Simulation summary

[HSE06, on the structure from r2SCAN, of the electrons alone, at long wavelengths] NaGa3(N3)N3 (No. 31): birefringence Δn calculated with HSE06 = 0.075, refractive index from the HSE06 hybrid functional = 2.021